r2SCAN gives a (1 1 0)-oriented surface of MgY$_2$Sc in No. 123 (film thickness 12.4 Å) a work function Φ of 3.07 eV.

r²SCAN+D3(BJ) gives a neutral sulfur vacancy (Vac$_{S}$) (site 6 of 7) in Mo$_2$V$_2$S$_7$Te in No. 156 (36-atom supercell, referenced to the pure elements) a formation energy E$_f$ of 1.63 eV.

HSE06 predicts that the (010) surface of SbGaS2Te in Cc (13.9 Å film) has a theoretical minimum direct band gap of 1.676 eV.

r2SCAN gives the (110) surface of Rb2NaRuF6 in Fm-3m (9.0 Å film) a magnetic moment of 0.10 Bohr magnetons per atom.

r2SCAN gives SrPb$_2$Se$_3$ in No. 71 a Voigt–Reuss–Hill shear modulus of 27.49 GPa, a modulus of elasticity (Hill average) of 69.53 GPa, a ν (Hill average) of 0.265, a polycrystalline longitudinal sound velocity of 3.553 km/s, a transverse acoustic velocity v$_T$ in polycrystalline form of 2.010 km/s and an elastic-constant Debye temperature T$_D$ of 214.1 K.

BEEF-vdW gives a (10-11) film of Mo2O3 (about 10 Å thick, with S for the outermost O) a theoretical bandgap energy of 0.00 eV.

HISS predicts that a 2D slab of CrAlSe$_3$ in No. 11 (2L) (remark: doubtful) has an electron effective mass of 0.97 m₀.

PBEsol gives InGaAl8As8Sb2 in Pm a theoretical bandgap energy of 0.43 eV.

r2SCAN predicts that Ba3Zn2Sn2Pb2 in Cm has an enthalpy of formation of -0.62 eV/atom.

MS-PBEl predicts that Fe$_5$Al$_3$ in No. 65 has a density of states within about 0.4 eV of the Fermi energy of 0.769 states/eV per atom, a spin polarization near the Fermi level of 46.01 % and a max. atomic spin moment m$_s$ of 2.339 μ_B.

PBEsol predicts that a neutral Te vacancy in Pd2NiTe6 in P-31m (27-atom cell, from the pure elements) has a formation energy E$_f$ of 1.61 eV.

PET-OMat-S (machine-learned potential) predicts that Ag$_2$SiS$_3$ in No. 36 has a Voigt–Reuss–Hill shear modulus of 15.56 GPa, a modulus of elasticity (Hill average) of 42.47 GPa, a ν (Hill average) of 0.365, a polycrystalline longitudinal sound velocity of 4.123 km/s, a transverse acoustic velocity v$_T$ in polycrystalline form of 1.899 km/s and an elastic-constant Debye temperature T$_D$ of 228.0 K.

r2SCAN predicts that Mn$_3$Al$_3$SiGe$_2$ in No. 42 has an elastic-constant Debye temperature T$_D$ of 663.0 K.

MACE-MPA-0 (machine-learned potential) predicts that V$_5$Se$_2$S$_2$ in No. 12 has a V/N of 14.9 Å3/atom.

HSE06+D3(BJ) predicts that Sb$_{12}$P$_2$Se$_{14}$Te$_7$ in No. 1 (dopants close together) (remark: doubtful: it includes the strain energy of another functional's geometry) has a pair interaction energy (negative = attractive) of 0.022 eV.

PBEsol predicts that Sn substituting for Ga in AgZn2GaSe4 in I-42m (1 in 4) has a theoretical largest E$_g$ near the Fermi energy of 0.426 eV and a theoretical ε(lowest unoccupied) − ε(highest occupied) of 0.000 eV.

PBEsol gives the (100) surface of TiW2Mn in P4/nmm (4.3 Å film) a spin polarization near the Fermi level of -11.99 % and a max. atomic spin moment m$_s$ of 0.947 μ_B.

r²SCAN+rVV10 predicts that gallium-site mercury (Hg$_{Ga}$) (site 2 of 3) in ScFe$_6$Ga$_6$ in No. 12 (substitution level 1/12) (remark: doubtful: it includes the strain energy of another functional's geometry) has an energy of substitution of 1.42 eV.

PBEsol predicts that gallium-site lithium (Li$_{Ga}$) in Cr$_2$GaC MAX phase (substitution level 1/8) has an a-axis length of 2.821 angstrom, a cell parameter along the c axis of 12.46 angstrom, an average distance from the dopant site to its 12 nearest neighbors of 2.746 angstrom and a relative change in volume per atom of -0.146 %.

r2SCAN predicts that YNbSi in No. 129 has an a-axis length of 4.013 angstrom, a cell parameter along the c axis of 7.754 angstrom, a D$_{calc}$ of 5.581 g cm⁻³, a mean NN distance of 2.811 angstrom and a minimum nearest-neighbour distance of 2.732 angstrom.

LDA predicts that CsRbNa$_2$SeS in No. 44 (remark: doubtful: it includes the strain energy of another functional's geometry) has an enthalpy of formation of -1.15 eV/atom.

PBEsol predicts that IrO$_2$ in No. 136 has a density of states within about 0.4 eV of the Fermi energy of 0.463 states/eV per atom.

r²SCANh gives YAgOSe in No. 166 a theoretical largest E$_g$ near the Fermi energy of 1.638 eV and a theoretical ε(lowest unoccupied) − ε(highest occupied) of 1.638 eV.

PBEsol predicts that silver-site magnesium (Mg$_{Ag}$) in Ag$_2$GeSTe$_2$ in No. 8 (substitution level 1/12) has an energy of substitution of -1.54 eV.

PET-OMAD-S (machine-learned potential) gives Hf substituting for Zr (14-fold site) in Zr3GeN in Cmcm (1 in 18) an energy of substitution of 0.10 eV.

PBEsol+DMFT predicts that karelianite (V$_2$O$_3$) has a max. long-lived d moment (PM state) of 1.618 μ_B, a max. d-shell μ$_{inst}$ of 2.057 μ_B and a mass enhancement m*/m of 4.870.

mBEEF gives tantalum-site bismuth (Bi$_{Ta}$) in 2H-TaS$_2$ (25% Bi doping) a density of states within about 0.4 eV of the Fermi energy of 0.633 states/eV per atom.

PBEsol gives a film, in (110) orientation, of Ir$_4$Zn$_5$ (around 11 Å thick, {100} surface in the parent cubic setting, substitutional Li on the outermost Zn sites) a work function Φ of 4.51 eV.

PBEsol gives gallium-site zinc (Zn$_{Ga}$) (next to 1 In, 1 S and 2 Se) in a sheet of In$_3$GaSe$_3$S (substitution level 1/4) an E$_{vac}$ − E$_{VBM}$ of 5.68 eV.

v2-sregTM gives a (11$\bar{2}$0)-oriented surface of Pt$_3$Ag in No. 166 (film thickness 5.5 Å) a work function Φ of 5.15 eV.

PBEsol gives a (0 1 0)-oriented surface of In$_3$GaN$_2$As$_2$ in No. 8 (film thickness 9.6 Å) an electron affinity χ of 4.53 eV.

r2SCAN gives a (11$\bar{2}$0)-oriented surface of SrCu in No. 166 (film thickness 8.5 Å) a mean NN distance of 2.745 angstrom, a film thickness (nucleus to nucleus) of 6.382 angstrom and a minimum nearest-neighbour distance of 2.389 angstrom.